{"compound": "cristobalite-like GeSe2", "space_group": "I-42d", "system": "interstitial Na", "method": "DD-RSH-CAM", "remark": "this charge state isn't settled", "shortest Na–Se separation, defect charge +1 [angstrom]": 2.72, "shortest Na–Se separation, defect charge -1 [angstrom]": 2.70, "shortest Na–Se separation, defect charge -3 [angstrom]": 2.68}